First-principles data

Formula  Symmetry  Case  Method  Remark  Result
TiN3Cl3  No. 2  substitutional S impurity at the Cl site (S(Cl)) (site 2 of 3), 1 in every 12 substituted  LDA  -  net μ_spin per cell 1 μ_B; largest local spin magnetic moment μ_spin 0.861 μ_B
SrAl4Ga2  No. 25  -  r2SCAN  doubtful: the cell and its end members may not have kept one structure  formation energy referenced to the P4/mmm phases of SrGa6 and SrAl6 -33.30 meV/atom
BaSr2CaS4  No. 65  -  HSE06  -  VRH shear modulus G 32.67 GPa; Hill-averaged Young's modulus 80.81 GPa; formation energy referenced to the Cmmm phases of Sr3CaS4 and Ba3CaS4 -1.727 meV/atom; Hill-averaged Poisson ratio 0.237; longitudinal sound velocity v_l (polycrystalline) 5.124 km s⁻¹; transverse acoustic velocity v_T in polycrystalline form 3.009 km s⁻¹
SrCaCr2O8  No. 119  neutral missing Cr atom (v(Cr)) (site 1 of 2), 36-atom supercell, elemental reference states  PBEsol  -  defect formation energy 15.50 eV